Computed values

PdBi (P6₃/mmc) by PBE => mass density 11.26 g cm⁻³, energy above the convex hull of competing phases -61 meV/atom, E_coh per atom 3.43 eV atom⁻¹, total density of states (TDOS) at EF 0.49 per eV per atom [experiment: density = 11.88 g/cm³ (sobolevskite, X-ray density)]
La₂O₂Se (lanthanum oxyselenide) (P3̄m1) by r²SCAN => mass density 6.21 g cm⁻³, energy above the convex hull of competing phases -117 meV/atom, E_coh per atom 6.61 eV atom⁻¹
BaCaO₂ (Pnma) by r²SCAN => mass density 4.94 g cm⁻³, energy above the convex hull of competing phases 59 meV/atom, E_coh per atom 5.38 eV atom⁻¹
GdPt (Pnma) by r²SCAN => mass density 12.94 g cm⁻³, energy above the convex hull of competing phases -94 meV/atom, E_coh per atom 6.13 eV atom⁻¹, total density of states (TDOS) at EF 0.53 per eV per atom
In2Zr4N3 (P-3m1) by r²SCAN => mass density 7.41 g cm⁻³, energy above the convex hull of competing phases 53 meV/atom, E_coh per atom 6.03 eV atom⁻¹, total density of states (TDOS) at EF 0.45 per eV per atom
TiCoNi₂ (P4/mmm) by r²SCAN => mass density 8.18 g cm⁻³, energy above the convex hull of competing phases 34 meV/atom, E_coh per atom 5.02 eV atom⁻¹, total density of states (TDOS) at EF 0.43 per eV per atom
TiPt₂H (I4̄m2) by r²SCAN => mass density 14.50 g cm⁻³, E_coh per atom 5.13 eV atom⁻¹, total density of states (TDOS) at EF 0.521 per eV per atom
La₂SF₄ (R3̄m) by r²SCAN => mass density 5.65 g cm⁻³, E_coh per atom 6.11 eV atom⁻¹
K2Ag2Ca3Br10 (C2/m) by r²SCAN+rVV10 => mass density 4.00 g cm⁻³, energy above the convex hull of competing phases 17 meV/atom, E_coh per atom 3.53 eV atom⁻¹
RbK₃(O₂)₂ (C2) by r²SCAN+rVV10 => mass density 2.88 g cm⁻³, energy above the convex hull of competing phases 6 meV/atom, E_coh per atom 3.09 eV atom⁻¹
Na₂ThTe₃ (C2/m) by r²SCAN+rVV10 => mass density 5.56 g cm⁻³, energy above the convex hull of competing phases -89 meV/atom, E_coh per atom 4.04 eV atom⁻¹
Tb₅MgNi₂ (I4/mcm) by r²SCAN => mass density 7.71 g cm⁻³, energy above the convex hull of competing phases 59 meV/atom, total density of states (TDOS) at EF 0.91 per eV per atom
TaSiAs (P4/nmm) by r²SCAN => mass density 9.77 g cm⁻³, energy above the convex hull of competing phases -48 meV/atom, E_coh per atom 5.71 eV atom⁻¹, total density of states (TDOS) at EF 0.24 per eV per atom
CsRh₂TlPb₅ (Cmmm) by PBE => mass density 9.31 g cm⁻³, energy above the convex hull of competing phases 41 meV/atom, E_coh per atom 3.29 eV atom⁻¹, total density of states (TDOS) at EF 0.53 per eV per atom
KVO₃·H₂O (P2₁) by r²SCAN => mass density 2.54 g cm⁻³, energy above the convex hull of competing phases 25 meV/atom, E_coh per atom 4.65 eV atom⁻¹
Be₃Ga₇AlI₁₆ (P1) by r²SCAN+rVV10 => mass density 4.48 g cm⁻³, energy above the convex hull of competing phases 56 meV/atom, E_coh per atom 2.68 eV atom⁻¹
SrCaPt (F4̄3m) by r²SCAN+rVV10 => mass density 5.95 g cm⁻³, energy above the convex hull of competing phases 47 meV/atom, E_coh per atom 4.12 eV atom⁻¹, total density of states (TDOS) at EF 0.16 per eV per atom
Ac₂MgNi₂ (P4/mbm) by r²SCAN => mass density 7.92 g cm⁻³, energy above the convex hull of competing phases 27 meV/atom, E_coh per atom 3.78 eV atom⁻¹, total density of states (TDOS) at EF 0.65 per eV per atom
ThTi2O6 (C2/m) by r²SCAN => mass density 6.07 g cm⁻³, energy above the convex hull of competing phases 0 meV/atom, E_coh per atom 7.21 eV atom⁻¹ [experiment: density = 6.08 g/cm³ (β, brannerite, single crystal, from lattice constants, X-ray)]
NdNiSb (P63mc) by r²SCAN => mass density 7.94 g cm⁻³, total density of states (TDOS) at EF 0.366 per eV per atom
LuIrSi₃ (I4mm) by r²SCAN => mass density 9.02 g cm⁻³, energy above the convex hull of competing phases 41 meV/atom, E_coh per atom 5.82 eV atom⁻¹, total density of states (TDOS) at EF 0.23 per eV per atom
Ta2NbPb (P4/nmm) by r²SCAN+rVV10 => mass density 13.25 g cm⁻³, E_coh per atom 6.53 eV atom⁻¹, total density of states (TDOS) at EF 0.90 per eV per atom
TaNb₄Te₃S (Cm) by r²SCAN+rVV10 => mass density 8.76 g cm⁻³, energy above the convex hull of competing phases 69 meV/atom, E_coh per atom 5.65 eV atom⁻¹, total density of states (TDOS) at EF 0.53 per eV per atom
MgReF6 (R-3) by r²SCAN => mass density 5.11 g cm⁻³, energy above the convex hull of competing phases -44 meV/atom, E_coh per atom 4.72 eV atom⁻¹